RPBE//rev-vdW-DF2 predicts that Al(CH3CH(CH2)CH3)2(acac) adsorbed on Al/Cu-terminated θ-CuAl2(101) (acac: acetylacetonate) (remark: the same calculation in rev-vdW-DF2 missed its lab check) has an energy of adsorption (negative = exothermic) of 0.92 eV and an E_form using solid Al and CH₄, H₂O and H₂ gases as references of 11.84 eV.
RPBE gives a single Cu adatom on Al(111) with Mn in a quarter of its top layer (remark: the same calculation in r2SCAN+rVV10 missed its lab check on metal adatoms; the adatom is metastable, as it's lower once it enters or rearranges the surface; the adatom is partly embedded, or the surface buckles under it; the added element's arrangement is assumed) an adsorption energy referenced to the isolated gas-phase atom (negative if bound) of -2.636 eV.
RPBE//rev-vdW-DF2 predicts that the dissociation step *Rh(CH₂CHCH₂)₃ → *Rh(CH₂CHCH₂)₂ + *CH₂CHCH₂ on I/Rh(111) with 3.8 I atoms per nm² already on the surface (lateral cell area: 1.57 nm²) (remark: only an estimate, as no saddle converged) has a reverse activation barrier from the separately adsorbed products of 1.11 eV.
PBEsol ΔSCF on HSE06 geometries gives an O atom (bonded to 1 Si at 1.58 Å and 1 Hf at 2.07 Å with an angle of 97°; 4.7 Å from the defect's centre; 0.5 Å into the amorphous SiO2 from the interface) at an O vacancy (charge 0; 3.0 Å into the orthorhombic Hf0.5Zr0.5O2 from the interface) in a stack of interface model of orthorhombic Hf₀.₅Zr₀.₅O₂(100) on a-SiO₂ (remark: atoms' shifts narrowly missed their lab check; one small model of the interface; the alloy is an ordered stand-in; includes this model's interface dipole) an O 1s core-level shift vs. the average line in pristine orthorhombic Hf₀.₅Zr₀.₅O₂ of -0.15 eV, an O 1s shift, initial-state part, relative to the mean line inside the defect-free orthorhombic Hf₀.₅Zr₀.₅O₂ of -0.90 eV and an O 1s ΔBE, final-state part (ref. mean line inside defect-free o-Hf₀.₅Zr₀.₅O₂) of 0.75 eV.
TASK gives interstitially incorporated C close to where the Al₂O₃ film meets the 4H-SiC(0001) substrate (5.4 Å into 4H-SiC from interface 2, C face (000-1) of 4H-SiC against Al₂O₃, bonded to 1 C + 2 Si at charge +2 and to 4 Si at charge -2) (remark: one site in one model; the defect moves or rebonds away from this site; its depth differs with its charge; the same calculation in HSE06 missed its lab check) a position of the -1/-2 charge transition level relative to the valence-band maximum of 4H-SiC of 2.21 eV.
r2SCAN+rVV10 predicts that anatase TiO2 with 3 Ta for Ti and 1 Li for Ti in 16 formula units (lowest arrangement found, stress-free, space group Pmm2, the ideal anatase cell's axes a ≤ b) (remark: not checked against measurements; includes local shifts around the defects) has an average a-axis polar displacement of titanium atoms of 0.000 angstrom, a mean Ti polar displacement ⟨u_b⟩ of 0.000 angstrom, a c component of the average Ti polar displacement of 0.038 angstrom and a polarization P from ionic displacements and formal charges of 2.4 μC/cm2.
DLPNO-CCSD(T)/CBS//B3LYP-D4 plus ωB97M-V/SMD solvation predicts that the Si-O hydrolysis step in acidic wet etching of low-k OSG (modeled by the Si(CH₃)₂(OH)-OH cluster) with aqueous H₃O⁺ (3 additional explicit water molecules, 1 M etchant, associative mechanism) (remark: this method missed its lab check; in ωB97M-V/SMD it lies below a neighboring minimum, so is no barrier from that side; probably too high, as the hydronium must stay beside the bond) has a relative Gibbs energy of TS1 (Si-O bond forming and H transfer, 25 °C, separated reactants taken as zero) of 77.9 kJ/mol and a Gibbs energy of the Si–O cleavage/H-transfer transition state TS2 at 25 °C relative to the reactants at infinite separation of 76.8 kJ/mol.
GGA-PBEsol gives Ru substituting for Al at the coincidence interface of Al-terminated θ-CuAl2(001) with O-terminated α-quartz SiO2(0001) (one solute atom per 1.08 nm², matched at 3:5 surface cells, rotated by 15°, SiO2 strained by 3.5% and -0.4%) (remark: not checked against measurements; an idealized interface, with no sites tried inside the SiO2; the partner has distorted; a lower, rearranged form isn't counted; may depend strongly on the coverage; the solute relaxes over 1 Å off that site) a minimum segregation energy over all sites, relative to a substitutional site in bulk CuAl₂ (negative if bound) of -0.67 eV.
r²SCAN predicts that interstitial N in IrO2 (space group P42/mnm) (N takes a site of O and pushes that atom out, under 1 bar each of NH3 and H2, if no compound forms) (remark: not checked against measurements) has a common logarithm of the equilibrium N-to-host atom ratio in solid solution at 100 °C of -63.0, a common logarithm of the equilibrium N-to-host atom ratio in solid solution at 400 °C of -34.4 and a common logarithm of the equilibrium N-to-host atom ratio in solid solution at 800 °C of -21.0.
r²SCAN gives Si on Ga's site with added H near the interface of Al2O3 on GaN(0001) (0.9 Å into the GaN from interface 1, the Ga face, (0001), of GaN against Al2O3) (remark: one site in one model; one charge is only metastable; the passivant doesn't stay bonded at the defect; the same calculation in HSE06 missed its lab check) a (+2/+1) charge transition level above the VBM of GaN of 3.51 eV.
r2SCAN+rVV10 gives a shorted capacitor of polar (Pca21) Hf0.5Zr0.5O2 (001) between Si-ended CoSi2(001) electrodes (8 cation planes thick, ordered alloy, fluorite-type CoSi2 strained to fit the film, abrupt single-domain model, polarization counted from cubic fluorite, with 1/2 O removed and 1/2 F added for each outermost cation at its top interface, polarized toward the top interface, at the interface that the polarization points away from) (remark: not checked against measurements; the electrode is strained by up to 5.1%) a 2D density of Hf(film)···Si(electrode) close contacts of 11.4 per nm², a d_min(Hf_film–Si_electrode) of 3.22 angstrom and an average Hf(film)–Si(electrode) bond length of 3.33 angstrom.
DD-r2SCAN gives Nb on Ga's site in zinc-blende GaP (space group F-43m) (in its lowest form at each charge) (remark: not checked against measurements) a defect relaxation volume in charge state +1 at E_F = E_VBM of 8.8 Å³, a relaxation volume for q = +1, E_F at the CBM of 6.0 Å³, a lowest (most negative or least positive) strain derivative of the formation energy among defect orientations, (001) biaxial tension, charge state +1, Fermi level at the valence band maximum of -69 meV/%, a largest (most positive) strain derivative of the formation energy among defect orientations, (001) biaxial tension, charge state +1, Fermi level at the valence band maximum of -33 meV/%, a minimum ∂E_form/∂ε over orientations, uniaxial tension along [110] with lateral relaxation, charge state +1, Fermi level at E_v of -34 meV/% and a max. dE_f/dε over orientations (uniaxial stress ∥ [110], tensile ε > 0, q = +1, E_F = E_VBM) of -16 meV/%.